DFT results

- ordered MgTe₀.₇₅S₀.₂₅ in Pmm2: DFT-HSE06 calculated least direct gap 2.72 eV, density 3.47 g/cm³, energy above competing phases 37 meV/atom